Simulation summary

When the complex formed by interstitial N and Al-site Y (N_i–Y_Al) in AlN (aluminum nitride) (charge -1, atom: N with 1 N at 1.49 Å, 2 Al at 1.76 to 1.87 Å and 1 Y at 2.19 Å, part of the defect) is calculated with PBEsol ΔSCF on r2SCAN geometries (remark: such values missed their lab check), the ΔE_B(N 1s) relative to the perfect crystal is -0.80 eV. When Co on In's site in ZnInGaO4 [R3m] is calculated with r2SCAN with HSE06 band edges (remark: less sure for a partly filled d or f shell; the host's gap may be too narrow; this method missed its lab check), the (+1/0) thermodynamic transition level above the valence band edge is 1.16 eV, the (+1/0) thermodynamic transition level below the conduction band edge is 1.87 eV, the (0/-1) thermodynamic transition level above the valence band edge is 2.62 eV and the (0/-1) thermodynamic transition level below the conduction band edge is 0.40 eV. We ran HSE06 on B on Si's site next to Mg on Si's site in α-quartz SiO2 [P3221] (in its lowest form at each charge) (remark: not checked against measurements) and found that its ΔE_f (q = -1, E_F = E_VBM) at a hydrostatic volume change ΔV/V_0 = -1.5% is 55 meV, its ΔE_f (q = -1, E_F = E_VBM) at a hydrostatic volume change ΔV/V_0 = +1.5% is -54 meV, its change in defect formation energy at -2% biaxial strain in the (001) plane for charge state -1, with the Fermi level at the VBM is 122 meV, its change in defect formation energy at +2% biaxial strain in the (001) plane for charge state -1, with the Fermi level at the VBM is -143 meV, its change in defect formation energy at -1% strain under uniaxial stress along [100] for charge state -1, most favorable orientation, Fermi level at the VBM is -8 meV and its change in defect formation energy at +1% strain under uniaxial stress along [100] for charge state -1, most favorable orientation, Fermi level at the VBM is -100 meV. We ran LAK ΔSCF on r2SCAN geometries on a metal with a share of the trapped electrons at an O vacancy holding one H (charge -1; with two electrons trapped on metals) in amorphous InGaZnO_x (In/Ga/Zn molar ratio 1/1/4) (remark: not checked against measurements; a learned potential made the glass; without the cell's charged background, about 0.2 eV higher per unit of positive charge; most sites may ionize in a larger cell; some sites include a lasting rearrangement of the glass; most sites are probably less stable than at charge +1) and found that its In 3d binding energy minus its mean value in the defect-free film (averaged over 15 In sites) is -0.54 eV, its In 3d BE shift vs. the defect-free film's In mean (lowest of 15 In sites) is -0.97 eV, its In 3d core-level binding energy shift relative to the In average in the defect-free film (maximum over 15 sites where the atom is In) is -0.01 eV, its mean In 3d core-level binding-energy shift over the 5 sites bonded to 3 O (relative to the In mean in the defect-free film) is -0.53 eV, its mean In 3d core-level binding-energy shift over the 7 sites bonded to 4 O (relative to the In mean in the defect-free film) is -0.59 eV and its Zn 2p binding energy minus its mean value in the defect-free film (averaged over 14 Zn sites) is -0.02 eV. When adsorbed W(CO)6 on a bare monoclinic HfO2 (001) surface (intact molecule, surface coverage 0.95 nm^-2) is calculated with ωB97M-V//r2SCAN+rVV10 (remark: not checked against measurements; the surface is metastable, as it has a lower form; a bond of the surface opens), the binding energy to the surface (negative if bound) is -2.23 eV. When C on Si's site next to interstitial Fe in diamond cubic Si [Fd-3m] (net spin 3 μB at charge +1 and 2 μB at charge 0, in a metastable form at charge +1) is calculated with HSE06 (remark: the pair isn't bound at some charges; such barriers missed their lab check, and real ones can be far lower), the classical activation energy for electron capture at charge +1, from the CC diagram is 0.25 eV, the Marcus barrier for conduction-band electron capture by the +1 charge state is 0.20 eV and the non-radiative hole-capture barrier by Marcus theory, starting from charge state 0 is 0.87 eV. We ran HSE06+rVV10 on r2SCAN+rVV10 geometries on one Ta atom on free-standing pristine monolayer 1H-WSe2, at 4% biaxial tension (remark: the same calculation in r2SCAN+rVV10 missed its lab check; may not be converged) and found that its energy at the top of the pass-through barrier, relative to the atom far from the sheet is -1.52 eV. When the TS of the protolysis BCl3(g) + CH3SH(g) → BCl2SCH3(g) + HCl(g) (singlet pathway) is calculated with ωB97X-D3(BJ), the B-Cl distance (breaking bond) is 2.24 Å, the order of the breaking boron-chlorine bond from Mayer analysis is 0.59, the H-S distance (breaking bond) is 1.65 Å, the order of the breaking hydrogen-sulfur bond from Mayer analysis is 0.43, the distance between the B and S atoms of the bond being made is 1.91 Å and the B–S Mayer bond order (forming bond) is 0.98. We ran RPBE//rev-vdW-DF2 on the decomposition of surface-bound SiH3Cl to surface-bound SiH3 and Cl on Si-terminated CoSi2(111) bearing an EtCp precoverage of 3.4 per nm² (1.49 nm² surface supercell) (remark: the layer has a lower arrangement that the search missed; no saddle, and the path may rise further; the reactant is unbound in this method, so this means little) and found that its energy of the highest point on the proposed path relative to the adsorbed reactant is 2.77 eV. When vacancy-assisted Ir migration in TaSi2 (tantalum silicide) [P6222] (on the Si sublattice, in a pair with one Si vacancy) is calculated with PBEsol on r2SCAN geometries (remark: not checked against measurements; activation energies built on it missed their lab check), the diffusion barrier along [001] is 0.97 eV, the E_m (3D), upper bound is 1.19 eV and the highest transition-state energy among the impurity hops, referenced to the ground-state impurity–vacancy complex is 0.97 eV. We ran transition-state theory with Eckart tunneling on PBE0-D3(BJ)//ωB97X-D3(BJ) on the reaction of Ga(C2H5)(NH2)2 with NH3 to form Ga(NH2)3 and C2H6 in the gas phase (remark: the same calculation in ωB97M-V missed its lab check on rates) and found that its log10 k at 100 °C (high-pressure limit, k in cm³ molecule⁻¹ s⁻¹) is -26.6, its log10 k at 200 °C (high-pressure limit, k in cm³ molecule⁻¹ s⁻¹) is -24.1, its log10 k at 300 °C (high-pressure limit, k in cm³ molecule⁻¹ s⁻¹) is -22.3 and its log10 k at 400 °C (high-pressure limit, k in cm³ molecule⁻¹ s⁻¹) is -21.0. When an O atom (bonded to 2 In, 1 Ga and 1 Zn; 3.59 Å from the defect) at an O vacancy holding one H (charge -1; as H on metal; the missing O was bonded to 3 In and 1 Zn; nearest metals In at 1.6 Å, In at 2.0 Å, Zn at 2.1 Å, In at 2.7 Å and In at 3.4 Å) in amorphous InGaZnO_x (In/Ga/Zn molar ratio 5/1/3) is calculated with HSE06 on r2SCAN geometries (remark: such values missed their lab check; a learned potential made the glass; it may ionize in a larger cell; metals trap two of the electrons, and in HSE06 such forms are almost never as stable as charge +1), the ¹⁷O C_Q is 3.93 MHz.